Simulation summary

Within DFT (PBEsol), a neutral Ni interstitial in SrNi6P2 (strontium nickel phosphide) (P4/mmm) (36-atom supercell) (remark: doubtful) is found to have a net magnetic moment of the simulation cell (spin only) of 1.239 Bohr magnetons.
Within DFT (r2SCAN), a Co-for-Mg substitution (6-fold site) in dimagnesium silicate (Cmc21) (5% Co substitution) is found to have a net magnetic moment of the simulation cell (spin only) of 3 Bohr magnetons and a maximum local spin moment of 2.568 Bohr magnetons.
Cr substituting for V in VOF2 (Cc) (1 in 8) was studied in DFT (r2SCAN), where its net magnetic moment of the simulation cell (spin only) equals 9 Bohr magnetons and its maximum local spin moment equals 2.394 Bohr magnetons.
Lu substituting for Zr (site 1 of 2) in Ba2Zr3O8 (C2/m) (1 in 6) was studied in DFT (PBEsol), where its net magnetic moment of the simulation cell (spin only) equals 1 Bohr magnetons and its maximum local spin moment equals 0.118 Bohr magnetons.
A Sr-for-La substitution in pyrochlore lanthanum stannate (on 1 of 8 sublattice sites) was studied in SCAN+rVV10 (remark: doubtful: the moment doesn't fit the electron count, so bands are partly filled on this k-mesh), where its net magnetic moment of the simulation cell (spin only) equals 0.684 Bohr magnetons and its maximum local spin moment equals 0.070 Bohr magnetons.
A neutral Ni-on-Se antisite in NiSe2V2O10 (P-1) (30-atom cell) was studied in OFR2, where its net magnetic moment of the simulation cell (spin only) equals 4 Bohr magnetons and its maximum local spin moment equals 1.486 Bohr magnetons.
A neutral Br vacancy (3-fold site) in KAuBr6 (P-1) (32-atom cell) was studied in DFT (PBEsol), where its net magnetic moment of the simulation cell (spin only) equals 1 Bohr magnetons and its maximum local spin moment equals 0.296 Bohr magnetons.
A Pb-for-Bi substitution in UBi2O6 (uranium bismuth oxide) (P-3m1) (on 1 of 8 sublattice sites) was studied in DFT (r2SCAN), where its net magnetic moment of the simulation cell (spin only) equals 0.997 Bohr magnetons and its maximum local spin moment equals 0.251 Bohr magnetons.
An Au-for-Ge substitution in zinc metagermanate ilmenite (on 1 of 8 sublattice sites) was studied in DFT (r2SCAN), where its net magnetic moment of the simulation cell (spin only) equals 1 Bohr magnetons and its maximum local spin moment equals 0.370 Bohr magnetons.
O substituting for F (site 2 of 2) in LiVF6 (C2/m) (4.17% O) was studied in DFT (PBEsol), where its net magnetic moment of the simulation cell (spin only) equals 1 Bohr magnetons and its maximum local spin moment equals 0.783 Bohr magnetons.
Within DFT (PBEsol), a neutral Li interstitial in B1 lithium fluoride (32-atom supercell) is found to have a net magnetic moment of the simulation cell (spin only) of 1 Bohr magnetons and a maximum local spin moment of 0.032 Bohr magnetons.
Within HSEsol, Bi substituting for Si in Co3Al3Si (R-3m) (1 in 4) (remark: doubtful) is found to have a net magnetic moment of the simulation cell (spin only) of 7.311 Bohr magnetons.
Within TM, a Ba-for-Y substitution in A-type yttrium sesquioxide (on 1 of 18 sublattice sites) is found to have a net magnetic moment of the simulation cell (spin only) of 0.925 Bohr magnetons and a maximum local spin moment of 0.112 Bohr magnetons.
Within rMGGAC, a neutral Co vacancy in CoCNO2H5Cl2 (C2/c) (48-atom supercell) is found to have a net magnetic moment of the simulation cell (spin only) of 11 Bohr magnetons and a maximum local spin moment of 3.044 Bohr magnetons.
Within hybrid DFT (HSE06), a neutral Zn vacancy (site 1 of 2) in MgZn6O7 (magnesium zinc oxide) (R3) (28-atom supercell) is found to have a net magnetic moment of the simulation cell (spin only) of 2 Bohr magnetons.
Within AM05, neutral H at an interstitial site in Ca2MnSbO6 (C2/m) (40-atom supercell) (remark: not the ground state) is found to have a net magnetic moment of the simulation cell (spin only) of 17 Bohr magnetons and a maximum local spin moment of 3.750 Bohr magnetons.